Calculations on pyrite-type SnO2 (space group Pa-3) with HSE yield a theoretical energy gap of 2.57 eV. Experiment gives SnO2 (P42/mnm) a band gap of 3.6 eV (bulk).

With r²SCAN, we obtain for LiAgMgS2 (space group P3m1) a cell volume per atom of 17.5 Å³/atom.